1. clean TiN(100), reaction CoCp(CO)2 → Co(CO)2* + C5H5* (CoCp(CO)2 = dicarbonyl(cyclopentadienyl)cobalt), 1.16 nm² cell: r²SCAN+rVV10 (remark: this method missed its lab check on barriers; a higher saddle may lie on the way; a lower path may exist; the saddle may be that of another motion) ΔETS (vs. separated reactants) -0.93 eV
2. a-Si₃N₄ with 4.3 NH₂/nm² and 4.3 NH/nm², reaction N-H* + HfCp2Cl2 → N-Hf(C5H5)2Cl* + HCl (HfCp2Cl2 = dichlorobis(cyclopentadienyl)hafnium) at a full inhibitor layer of acetic acid (bound by AcOH + NH2* → C2H3O2* + NH3; 4.3 per nm²), 1.16 nm² cell: optB88-vdW//r²SCAN+rVV10 (remark: not checked against measurements; a higher saddle may lie on the way; a spectator ligand has slipped on or left its metal; its edge-sharing tetrahedra may be unusually reactive; one patch of a glass that a learned potential made; the slab has a lower form) ΔETS (vs. separated reactants) 2.56 eV, activation barrier from the adsorbed state 3.68 eV, inhibitor-induced shift in transition-state energy (inhibited minus uninhibited surface, each at its best site) 2.69 eV